DFT results

crystal & system & theory & remark & result \\
\hline
wurtzite-phase ZnO(0001) hydroxylated to a coverage of 5.6 bridge-bonded OH per nm² & RuO4 adsorbed, slab cell with a surface area of 1.08 nm² & r2SCAN+rVV10 & includes a rearrangement of the surface; the polar slab has an unscreened field & shortest distance from the molecule's O to the surface's Zn 2.06 Å; shortest distance from the molecule's Ru to the surface's O 2.14 Å; shortest distance from the molecule's O to the surface's H 2.05 Å; relative lengthening of the molecule's most elongated Ru-O bond upon adsorption 4 %; net QTAIM (Bader) charge of the adsorbed species -0.36 e \\
hydroxylated α-cristobalite SiO$_2$(101) (single silanols, 4.9 OH/nm²) & C atom (in CH4GaO; bonded to 3 H and Ga) of the adsorbed product of the step O-GaMe2* + H2O → O-GaMe(OH)* + CH4 (earlier: GaMe3 binds at O-H and loses Me as CH4), at a coverage of 0.61/nm² & PBEsol ΔSCF on r2SCAN+rVV10 geometries & its lab check passed, but had no case like this; the product may have lower forms & C 1s binding energy (referenced to the vacuum level of the adsorbate-free surface, calibrated to one measured line) 290.08 eV \\